First-principles data

With r2SCAN, we obtain for CuSmS<sub>2</sub> in P2<sub>1</sub>/c, monoclinic a mass density of 5.97 g cm⁻³ and an energy above the convex hull of competing phases of -31 meV atom⁻¹.

Calculations on Y3Rh2Si3 in Cmcm with r2SCAN+rVV10 yield a mass density of 6.10 g cm⁻³, an energy above the convex hull of competing phases of 6 meV atom⁻¹, an E<sub>coh</sub> per atom of 5.96 eV per atom and an electronic density of states at the Fermi level N(E<sub>F</sub>) of 0.47 per eV per atom.

Calculations on MoSBr in F-43m with r2SCAN yield a formation energy of -0.92 eV per atom.

Calculations on ZnSrNBr in Cmcm, orthorhombic (temperature: 300) with Boltzmann equation in r2SCAN yield a directionally averaged lattice thermal conductivity κ<sub>L</sub> at room temperature from the r2SCAN phonon BTE of 6.16 W m⁻¹ K⁻¹.

With r2SCAN+D4, we obtain for CdI2-type hafnium(IV) telluride a mass density of 7.62 g cm⁻³ and an electronic density of states at the Fermi level N(E<sub>F</sub>) of 0.097 per eV per atom.

With r2SCAN+U, we obtain for ScNiO<sub>3</sub> in R3, rhombohedral a maximum local moment m<sub>max</sub> of 1.57 μ_B, a μ_0M_s of 0.23 T and an energy by which FM order is favored over the best competing order of 12 meV per magnetic atom.

Calculations on TaIr in P4/mmm with r2SCAN yield a mass density of 19.59 g cm⁻³, an energy above the convex hull of competing phases of 0 meV atom⁻¹, an E<sub>coh</sub> per atom of 8.15 eV per atom and an electronic density of states at the Fermi level N(E<sub>F</sub>) of 0.68 per eV per atom.

Calculations on Ni<sub>2</sub>LiP<sub>2</sub> in I4/mmm, tetragonal (element: Ni) with r2SCAN, with a core hole yield a mean E<sub>B</sub>(Ni 2p3/2) with the core hole included of 852.91 eV and a maximum Ni 2p3/2 BE difference between sites of 0.00 eV.

With r2SCAN, we obtain for Ag<sub>2</sub>Sc in I4/mmm, tetragonal a volume per atom of 18.6 Å³ per atom.

Calculations on TlAl2AsSe6 in P1 with r2SCAN+rVV10 yield a magnetic moment per atom of 0.00 Bohr magnetons per atom.

Calculations on Ta<sub>2</sub>SrNa<sub>2</sub>O<sub>7</sub> in I4/mmm, tetragonal with r2SCAN yield an electronic contribution to the dielectric constant of 3.97, a frequency of the lowest-lying optical mode of 58 cm⁻¹ and a maximum phonon frequency ω<sub>max</sub> at Γ (with NAC) of 828 cm⁻¹.

With time-dependent r2SCAN, we obtain for IrRh in R-3m, rhombohedral an energy loss at the strongest EEL peak by time-dependent density functional theory of 34.0 eV.

With r2SCAN, we obtain for Al<sub>2</sub>RhRu in Fm-3m, cubic a formation energy of -0.99 eV per atom.

Calculations on titania in Pnma, orthorhombic with r2SCAN yield a mass density of 2.70 g cm⁻³ and an E<sub>coh</sub> per atom of 6.71 eV per atom. In the lab, TiO2 (phase not stated) shows a cohesive energy of 1913 kJ/mol, or 6.609 eV per atom (atomisation enthalpy at 298 K). In the lab, TiO2 (rutile, P42/mnm) shows a density of 4.26 g/cm³ (white pigment).

Calculations on PdB in Cmcm with r2SCAN yield a formation energy of -0.02 eV per atom.

Calculations on GaPt<sub>2</sub>Li in I4/mmm, tetragonal with anisotropic Eliashberg theory in PBEsol yield an anisotropic Eliashberg T<sub>c</sub> of 0.0 K.

Calculations on Ca4AsCl5 in Cmmm with r2SCAN with independent particles and HSE06's gap, where absorption reaches 1 per μm (remark: by direct transitions alone, 0.20 eV above the indirect gap) yield a photon energy at which the absorption coefficient reaches 1 μm⁻¹ of 2.99 eV.

Calculations on ZrRb<sub>2</sub>S<sub>3</sub> in Cmcm, orthorhombic with an optimally tuned hybrid (PBE-based, with a spin-orbit correction) yield an excess of the minimum direct energy gap over E<sub>g</sub> as predicted by the optimally tuned hybrid of 0.00 eV.

With r2SCAN, we obtain for Pr2MgAu5Hg2 in R-3m a mass density of 12.59 g cm⁻³, an energy above the convex hull of competing phases of 55 meV atom⁻¹ and an electronic density of states at the Fermi level N(E<sub>F</sub>) of 0.46 per eV per atom.

With r2SCAN, we obtain for AuBO3 in C2/m a mass density of 6.69 g cm⁻³, an energy above the convex hull of competing phases of 183 meV atom⁻¹ and an E<sub>coh</sub> per atom of 4.79 eV per atom.

Calculations on LuInS2 in R-3m with r2SCAN yield a maximum eigenvalue of the hole effective-mass tensor of 0.66 m_e, an energy separation to the next band at the valence band maximum of 1.43 eV, a minimum energy separation to the next conduction band for states near the CBM of 0.55 eV and a smallest separation ΔE<sub>min</sub> to the next band for near-edge hole states of 1.34 eV.

With r2SCAN+rVV10, we obtain for NaAl5Ge in P4/nmm a current spin polarization P (majority minus minority) of 0.0 %, a square root of the Fermi-surface average of v_F² of 9.94 10⁵ m/s, a minimum plasma frequency over all directions of 1.05 eV, a ρλ product of 12.8 10⁻¹⁶ Ω m², a resistivity times electron mean free path along the axis where the product is smallest of 8.6 10⁻¹⁶ Ω m² and a ρ × λ (worst-case axis) of 354.7 10⁻¹⁶ Ω m².

Calculations on PbPd<sub>4</sub>Li<sub>3</sub> in I4/mmm, tetragonal with r2SCAN yield a lowest principal value of ρ<sub>e</sub>-ph at room temperature from the r2SCAN functional of 9.47 micro-ohm cm.

Calculations on Be3Zn2SiP2 in Imm2 with r2SCAN yield a magnetic moment per atom of 0.00 Bohr magnetons per atom.